Simulation summary

HSE06 run on monoclinic Sr2SiO4 finished: theoretical min. direct gap = 6.35 eV, theoretical energy gap including spin-orbit interaction = 6.31 eV, density = 4.51 g/cc, energy above the convex hull of competing phases = -51 meV/atom; vs experiment: Sr2SiO4 (orthorhombic, Pnma): density = 4.5 g/cm³ (298 K)
r²SCAN+rVV10 run on In2Ta2NbSe6 [#155] finished: density = 7.46 g/cc, energy above the convex hull of competing phases = 9 meV/atom, crystal binding energy relative to isolated atoms = 4.91 eV per atom, density of states at the Fermi level = 0.30 per eV per atom
r2SCAN run on Ti6N5 [#12] finished: heat of formation = -1.83 eV per atom
r²SCAN+rVV10 run on Pb2InI5 [#140], (001)-oriented surface finished: IP = 5.99 eV
r2SCAN run on HfZr3N [#31], (001)-oriented surface finished: specific surface energy = 2.07 J m-2
r²SCAN+rVV10 run on YIn3S6 [#11], (10-1)-oriented surface finished: IP = 6.23 eV
r²SCAN+rVV10 run on Cr3C2 [#63] finished: heat of formation = -0.01 eV per atom; vs experiment: Cr3C2 (Pnma): formation enthalpy = -21.008 kcal/mol (298 K)
HSE06 run on CdUO4 [#166] finished: theoretical bandgap = 3.53 eV
r2SCAN run on Na2Ir2O7 [#74] finished: elongation of the Wulff polyhedron = 1.03, Wulff shape flatness = 1.03, average surface energy γ_avg of the Wulff particle = 0.769 J m-2, formation energy E_f of 5 nm NPs = -0.995 eV per atom
r2SCAN run on Sr3Mg16 [#194], (0001)-oriented surface finished: specific surface energy = 0.75 J m-2
r2SCAN run on PbLu2O2 [#139] finished: heat of formation = -2.74 eV per atom
r2SCAN run on CaZnSiO4·H2O [#9] finished: shallow-donor binding energy in the hydrogenic effective-mass approximation = 179.7 meV, donor Bohr radius = 5.7 Å, total (electronic + ionic) dielectric constant ε0 for screening of a point charge = 7.4
PBEsol run on UNbC2 [R-3m] finished: elastic shear modulus = 131 GPa, elastic modulus (E) = 334 GPa
a hydrogen-like model (on r²SCAN's band mass) run on ScGa3N4 [Cm], interstitial Sc (remark: a hydrogen-like estimate) finished: donor level below the CBM = 0.03 eV
r²SCAN+D4 run on Th2CI3 [C2/m], (40-1) surface finished: WF = 3.61 eV
BEEF-vdW, on RPBE's structures run on Au2PbSb [#187], (10-10)-oriented surface finished: E_ads of COOH (BEEF-vdW) = -0.22 eV, BEEF-vdW adsorption energy difference (COOH minus HCOO) = 0.69 eV, E_ads of HCOO (BEEF-vdW) = -0.91 eV